Calculated properties

amorphous InGaZnO4 (cooled at 3 K/ps), Zn atom (bonded to 4 O; to 5 O without the defect; 2.52 Å from the defect) at an O vacancy (charge 0; the missing O was bonded to 1 In, 1 Ga and 2 Zn; nearest metals Ga at 1.6 Å, Zn at 1.9 Å, Zn at 2.5 Å, In at 2.5 Å and Ga at 3.5 Å) by r2SCAN meta-GGA (remark: such values missed their lab check; a learned potential made the glass) -> zinc-67 quadrupolar coupling C_Q -30.4 MHz, asymmetry parameter of the nuclear quadrupole interaction 0.72